[r2SCAN+rVV10] free-standing graphene sheet with one S atom on it and a V_6 pore (one missing hexagon) whose 6 edge atoms are replaced by O (remark: r2SCAN+rVV10 missed the one such barrier measured): energy at the highest point of the path through the sheet, relative to an adatom on the pristine sheet = 0.55 eV
[HSE06+rVV10 on r2SCAN+rVV10 geometries] lone Bi atom on free-standing graphene with a triangular tetravacancy (central C and its three neighbours missing) singly H-terminated at its 6 rim sites (remark: the same calculation in r2SCAN+rVV10 missed its lab check): energy of the lowest-energy site referenced to the adatom on the pristine sheet = -0.29 eV
[r2SCAN+rVV10] free-standing graphene sheet with one Si atom on it and a V_6 pore (one missing hexagon) whose 6 edge atoms are replaced by N (remark: barely checked against measurements): deepest-site energy referenced to an adatom on the defect-free sheet = -4.51 eV
[r2SCAN+rVV10] graphene (free-standing) with a six-atom, single-ring hole whose 6 rim atoms each bear one H, plus one Cl atom (remark: barely checked against measurements): deepest-site energy referenced to an adatom on the defect-free sheet = -0.78 eV